First-principles data

Q: What does r2SCAN meta-GGA give for Fe on Ga's site next to In on Ga's site in wurtzite GaN (P63mc) (net spin 4 μB at charge +1 and 5 μB at charge 0) (remark: such energies were too low in their lab check)?
A: The vertical emission energy if radiative (electron capture at charge +1) is 1.88 eV and the vertical photoionization energy (hole release from charge +1) is 0.48 eV.

Task: estimate the HSE06 hybrid DFT result for S on C's site next to interstitial C in 4H-SiC (P63mc) (on the hexagonal site of C, net spin 0 μB at charge +2 and 1 μB at charge +1) (remark: it has rearranged away from the named sites; the pair isn't bound at some charges; such values missed their lab check).
Answer: relaxation energy (charge +2, from the geometry of charge +1) 0.96 eV, Huang Rhys factor (charge +2, from the geometry of charge +1) 20, effective phonon energy (charge +2, along the +2/+1 configuration coordinate) 45 meV, relaxation energy (charge +1, from the geometry of charge +2) 0.58 eV, Huang Rhys factor (charge +1, from the geometry of charge +2) 9.4 and effective phonon energy (charge +1, along the +2/+1 configuration coordinate) 56 meV

Task: estimate the RPBE//rev-vdW-DF2 result for Al/Ru-terminated RuAl(110) with adsorbed CH$_2$NC (remark: the same calculation in rev-vdW-DF2 missed its lab check).
Answer: formation energy (against CH4(g), NH3(g) and H2(g)) 3.55 eV

Task: estimate the GGA-PBEsol result for the band of the O-H stretch of hydrogen-bonded OH bonded to two Hf (3 modes per cell) at the reacting site before the step O-H* + MoO2Cl2 → O-MoO2Cl* + HCl on hydroxylated m-HfO$_2$(001) (7.6 μ-OH per nm²) (computational cell 1.1 nm² in area) (remark: such values missed their lab check in r2SCAN+rVV10).
Answer: harmonic wavenumber (intensity-weighted mean) 3150 cm-1

Task: estimate the harmonic transition-state theory on r²SCAN+rVV10//rev-vdW-DF2 result for the elementary step CH$_3$CH$_2$I* → CH$_2$CH$_2$I* + H* on the Ru(0001) surface precovered by 1.9 chd nm⁻² (1.59 nm² cell, chd: 1,3-cyclohexadiene) (remark: the same calculation in rev-vdW-DF2 missed its lab check on clean surfaces' barriers; any barrier to entering the layer is left out; only an estimate, as no saddle converged; may be too fast, as any rise to the separated fragments isn't counted; a reactant or product has no intact minimum; further bonds break past the saddle).
Answer: log10 of the reaction probability per collision from the gas (300 °C, if the layer doesn't block it) -0.3

Task: estimate the HSE06 ΔSCF on r²SCAN geometries result for the nearest metal to an H on metal at an O vacancy holding one H (charge +1) in amorphous indium gallium zinc oxide with an atomic ratio of In:Ga:Zn = 2:1:1 (remark: not checked against measurements; a learned potential made the glass; without the cell's charged background, about 0.2 eV higher per unit of positive charge).
Answer: core-level Ga 2p binding-energy shift (relative to its element's mean in the defect-free film, mean over 8 sites where that is Ga) 0.27 eV, core-level Ga 2p binding-energy shift (relative to its element's mean in the defect-free film, lowest of 8 sites where that is Ga) -0.05 eV and core-level Ga 2p binding-energy shift (relative to its element's mean in the defect-free film, highest of 8 sites where that is Ga) 0.63 eV

Q: What does ωB97M-V/C-PCM//B3LYP-D4 give for the breaking of the Al-N bond in a cluster model of AlN, Al(OH)$_2$(H$_2$O)-NHAl(OH)$_2$(H$_2$O), on reaction with HF$_2$⁻ in the aqueous phase (3 additional explicit H₂O, etchant at 1 mol L⁻¹, path starting with binding of the new group at the metal center) (remark: this method missed its lab check; includes the metal's uptake of water; the metal may hold too few waters; forms with a further bridge, which can be much lower, were left out)?
A: The Gibbs energy of the product complex relative to the separated reactants (25 °C) is -126.3 kJ/mol.

Task: estimate the HSE06 on r²SCAN geometries result for an O atom (bonded to 2 In and 1 Ga at 1.85 to 2.24 Å) in amorphous indium gallium zinc oxide with an atomic ratio of In:Ga:Zn = 10:1:1 (undefected host, quenched structure no. 5) (remark: such values missed their lab check; a learned potential made the glass).
Answer: quadrupole coupling C_Q of ¹⁷O -3.11 MHz

Q: What does r2SCAN meta-GGA give for Bi replacing Al in YAl$_3$N$_4$ (Cm, #8) (chemically ordered alloy, 2a site, 4 N neighbors, mean bond length 1.96 Å)?
A: The local moment on the Bi atom (charge -1, in its PAW sphere) is 0.28 μB.

Q: What does r2SCAN meta-GGA give for an In atom (with a share of the trapped electrons; neighbours O at 2.08, 2.14, 2.31 and 2.39 Å; nearest metal Zn at 2.51 Å; 3.5 Å from the defect) at interstitial H (charge -1; as a hydroxyl; nearest metals Zn at 2.5 Å, In at 2.6 Å, In at 2.8 Å, Zn at 2.8 Å and In at 3.5 Å) in amorphous In-Zn oxide (In:Zn = 1:1) (remark: such values missed their lab check, which had only other elements; a learned potential made the glass; it may ionize in a larger cell; metals trap two of the electrons, and in HSE06 such forms are almost never as stable as charge +1; includes a lasting rearrangement of the glass)?
A: The quadrupole coupling C_Q of ¹¹⁵In is -379 MHz and the field-gradient asymmetry η is 0.24.

Q: What does rev-vdW-DF2 give for solid Mn(C11H25NPTe)2 (C11H25NPTe has SMILES CC(C)[N-]P(=[Te])(C(C)(C)C)C(C)(C)C) (molecular crystal, space group P21/c, 4 formula units per primitive cell) (remark: the crystal's bond lengths may be wrong, to judge by measurements)?
A: The density is 1.559 g/cm³ and the lattice constant along the unique axis is 12.757 Å.

Q: What does HSE06 hybrid DFT give for an O vacancy with added H and OH near the interface of SiO2 on Si(001) (model 3) (0.3 Å into the Si from interface 1) (remark: one site in one model; a lower structure may be missing; not checked against measurements)?
A: The passivation reaction energy (negative if exothermic) exchanging atoms with H2 molecules and O2 molecules (Fermi level at mid-gap of Si) is -3.74 eV and the passivation reaction energy (negative if exothermic) from H2O (Fermi level at mid-gap of Si) is -1.13 eV.

Task: estimate the r²SCAN+rVV10//rev-vdW-DF2 result for the loss of one H atom from adsorbed CH$_2$C(O)O to the Rh(100) surface, leaving CHC(O)O* and H* (remark: the same calculation in rev-vdW-DF2 missed its lab check).
Answer: activation barrier from the adsorbed reactant 0.85 eV

Task: estimate the r²SCAN ΔSCF on r²SCAN+rVV10 geometries result for a Cl atom (in Cl4HMo; bonded to Mo; 5.1 Å above the adsorbate-free surface's top heavy atom) of reacted MoOCl4 (split into Cl4Mo (on H) and O (on Si)) on silicon (100) surface in the 2×1 reconstruction with one hydrogen atom bonded to each dimer atom (at a coverage of 0.85/nm²) (remark: not checked against measurements; other products may be lower).
Answer: initial-state part of the Cl 2p3/2 shift (relative to Cl bonded to Mo in gaseous MoOCl4) -1.20 eV

Q: What does r2SCAN meta-GGA give for a Zn atom (neighbours O at 1.83, 1.88 and 1.90 Å; nearest metal Zn at 2.90 Å; 2.32 Å from the defect) at an O vacancy (charge +2; the missing O was bonded to 4 Zn; nearest metals Zn at 1.9 Å, Zn at 2.0 Å, Zn at 2.3 Å, Zn at 2.4 Å and Ga at 2.9 Å) in gallium zinc oxide (amorphous, 1 Ga per 5 Zn) (remark: such values missed their lab check; a learned potential made the glass)?
A: The quadrupole coupling C_Q of ⁶⁷Zn is 60.0 MHz and the field-gradient asymmetry η is 0.31.

Task: estimate the r2SCAN meta-GGA result for Ca/Sn co-doped rocksalt GaN with 25% Ca and 25% Sn on the cation sites (fully relaxed, single Ga$_{24}$Ca$_{12}$Sn$_{12}$N$_{48}$ SQS) (remark: not checked against measurements).
Answer: lattice constant a 4.558 Å